Computed values

alpha-quartz SiO2 [P3221], pair made of a phosphorus substitutional on silicon and a hydrogen interstitial defect (P_{Si}–H_{i}), charge +1, spin 1/2, about C1 symmetry, nucleus: O with 1 P at 1.55 Å and 1 Si at 1.69 Å, 1.55 Å from the atom with the most spin; r2SCAN on HSE06 geometries (remark: this charge is never the stable one); ¹⁷O quadrupolar coupling constant CQ -6.40 MHz; spin density integrated over the atom's Voronoi cell 0.105 electrons
monoclinic HfO2 [P21/c], La on Hf's site next to interstitial H, charge +1, spin 1/2, about C1 symmetry, nucleus: O with 1 O at 2.09 Å and 4 Hf at 2.20 to 2.47 Å, 2.09 Å from the atom with the most spin; r2SCAN on HSE06 geometries; ¹⁷O quadrupolar coupling constant CQ -6.51 MHz; spin density integrated over the atom's Voronoi cell 0.427 electrons